DFT results

the reaction PH3* → PH2* + H* on Mo/Si-terminated tetragonal MoSi2(110) | r²SCAN+rVV10//rev-vdW-DF2 (remark: not checked against measurements) | reaction energy (each species adsorbed separately): 0.13 eV